Computed values

Crystal	Case	Functional	Remark	⁹¹Zr dipolar hyperfine term T (A∥ = a_iso + 2T) [MHz]
monoclinic zirconium(IV) oxide	interstitial H atom, charge 0, spin 1/2, about C1 symmetry, nucleus: Zr with 7 O at 2.13 to 2.26 Å and 1 H at 2.36 Å, with the most spin	HSE06	hardly checked against measurements for such a metal; this charge is never the stable one; the orbital term is left out, and may be large; the isotropic part lacks core polarization	-11.1